Computed values

We ran r2SCAN-D4//ωB97X-D3(BJ) on the reaction CoCl(CO)(g) + e⁻ → CoCl(g) + CO⁺(g) + 2e⁻ (remark: not checked against measurements) and found that its 0 K thermochemical limit for the reaction is 16.16 eV. When the gas-phase dissociative electron attachment e⁻ + GeH2(iPr) → GeH2⁻ + iPr is calculated with B2GP-PLYP-D3(BJ)//ωB97X-D3(BJ) (remark: not checked against measurements), the 0 K thermochemical limit for the reaction is 0.88 eV.